DFT results

Within r2SCAN+U, CuMnF4 in P21/c is found to have a V/N of 11.3 Å³ per atom.
Within r2SCAN+U fit to orders, MnNiAc2O6 in P-3m1, no. 164 is found to have a magnon bandwidth from energy mapping of 205 meV and a Curie–Weiss temperature Θ_CW from exchange parameters fitted to magnetic orderings of 371 K.
Within r2SCAN+rVV10, Lu3SeSF5 in R3m, no. 160 is found to have a V/N of 14.2 Å³ per atom.
Within r2SCAN+rVV10, NaRb2CsBr4 in Pmm2, no. 25 is found to have a magnetic moment per atom of 0.00 Bohr magnetons per atom.
Within r2SCAN meta-GGA, RaLi2Si2 in I4/mmm, no. 139 is found to have a V/N of 23.4 Å³ per atom.
Within r2SCAN meta-GGA, NiLi3H6 in Fm-3m, no. 225 is found to have a magnetic moment per atom of 0.09 Bohr magnetons per atom.
SnV2C MAX phase in P63/mmc, no. 194 was studied in DFT (PBE), where its V/N equals 13.7 Å³ per atom.
PdMn2Ba6Te3O18 in P-3m1, no. 164 was studied in r2SCAN+U, where its max. atomic moment equals 4.07 μ_B, its J_s equals 0.00 T and its energy of the lowest non-ferromagnetic order relative to the ferromagnetic state equals -125 meV per magnetic atom.
Co2Fe4SiAs in R-3m, no. 166 was studied in r2SCAN meta-GGA, where its magnetic moment per atom equals 1.46 Bohr magnetons per atom.
Th3N4 (thorium(IV) nitride) in R-3m, no. 166 was studied in DFT (PBE), where its magnetic moment per atom equals 0.00 Bohr magnetons per atom.
Within r2SCAN meta-GGA, Hf5NiIr4 in Cmcm is found to have a magnetic moment per atom of 0.00 Bohr magnetons per atom.
Within r2SCAN+U, BiCoO3 in Pbcm is found to have an energy above the convex hull of competing phases of 56 meV per atom.